With r2SCAN+D3(BJ), we obtain for trigonal Nb2WMoS8 [P3m1, trigonal] (+3% equibiaxial strain in (0001)) (remark: doubtful) a density of electronic states g(E) within roughly 0.4 eV on either side of the Fermi level of 0.357 states/eV per atom.

With r2SCAN, we obtain for ZrVP [Pnma] (-0.5% biaxial strain in the (100) plane) a density of electronic states g(E) within roughly 0.4 eV on either side of the Fermi level of 0.456 states/eV per atom, a strain energy Es of 0.899 meV atom⁻¹ and an average in-plane normal stress (+ tensile, − compressive) of -1.729 GPa.

Calculations on Zr4SeTe7 [P3m1] (on the lattice of Mo4SeTe7) with rVV10 yield a density of electronic states g(E) within roughly 0.4 eV on either side of the Fermi level of 0.893 states/eV per atom, a stiffness matrix element C11 of -32.96 GPa, a stiffness matrix element C12 of 106.6 GPa, a stiffness matrix element C13 of 55.71 GPa, a stiffness matrix element C33 of 101.1 GPa and a stiffness matrix element C44 of 11.28 GPa.

Calculations on tetragonal RuPtNi4Si6 [I-42m, tetragonal] with PBEsol yield a density of electronic states g(E) within roughly 0.4 eV on either side of the Fermi level of 0.488 states/eV per atom.